A (010) slab of vanadium monoxide (VO) (Pmmn) was studied in the study of adsorption in HSE06 (starting from r2SCAN's structures), where its H₂O adsorption energy (HSE06) equals -0.54 eV, its NH₃ adsorption energy (HSE06) equals -0.63 eV and its H₂O adsorption energy minus NH₃ adsorption energy with the HSE06 hybrid functional equals 0.10 eV. Within the study of adsorption in HSE06 (starting from r2SCAN's structures), a (111) slab of double perovskite MoNiBa₂O₆ (Fm3̄m) is found to have a H₂O adsorption energy (HSE06) of -0.57 eV. A (021) slab of Pt₃MgO₆ (Cmmm) was studied in the study of adsorption in HSE06 (starting from r2SCAN's structures), where its H₂O adsorption energy (HSE06) equals -1.16 eV. The (0001) surface of Ba3Mn2O8 (R-3m) was studied in the study of adsorption in HSE06 (starting from r2SCAN's structures), where its H₂O adsorption energy (HSE06) equals -0.73 eV, its NH₃ adsorption energy (HSE06) equals -0.49 eV and its H₂O adsorption energy minus NH₃ adsorption energy with the HSE06 hybrid functional equals -0.24 eV. Within the study of adsorption in HSE06 (starting from r2SCAN's structures), a (101̄0) slab of GaInZn₂O₅ (P6₃/mmc) is found to have a H₂O adsorption energy (HSE06) of -1.00 eV, a NH₃ adsorption energy (HSE06) of -1.10 eV and a H₂O adsorption energy minus NH₃ adsorption energy with the HSE06 hybrid functional of 0.10 eV. Within the study of adsorption in HSE06 (starting from r2SCAN's structures), the (100) surface of Ga4V2O9 (C2/m) is found to have a H₂O adsorption energy (HSE06) of -0.68 eV, a NH₃ adsorption energy (HSE06) of -0.98 eV and a H₂O adsorption energy minus NH₃ adsorption energy with the HSE06 hybrid functional of 0.29 eV. A (100) slab of Mg₆GeO₈ (Fm3̄m) was studied in the study of adsorption in HSE06 (starting from r2SCAN's structures), where its H₂O adsorption energy (HSE06) equals -1.65 eV, its NH₃ adsorption energy (HSE06) equals -1.42 eV and its H₂O adsorption energy minus NH₃ adsorption energy with the HSE06 hybrid functional equals -0.23 eV. A (110) slab of TaCuO₃ (C2/m) was studied in the study of adsorption in HSE06 (starting from r2SCAN's structures), where its H₂O adsorption energy (HSE06) equals -0.57 eV, its NH₃ adsorption energy (HSE06) equals -0.88 eV and its H₂O adsorption energy minus NH₃ adsorption energy with the HSE06 hybrid functional equals 0.31 eV.